| Formula | Symmetry | System | Method | Result |
|---|---|---|---|---|
| ordered Si0.5Sn0.25Ge0.25 | Pmm2, No. 25 | 1/1 superlattice | PBEsol | mean distance from Sn to its 4 nearest neighbours 2.615 Å |
| SnZrS3Te | P21, No. 4 | 4/4 superlattice | r²SCAN | mean distance from Sn to its 4 nearest neighbours 2.501 Å; mean distance from Zr to its 4 nearest neighbours 2.502 Å |
| ordered Ge0.5Sn0.5O2 | P21/m, No. 11 | - | PBEsol | mean distance from Sn to its 4 nearest neighbours 2.019 Å |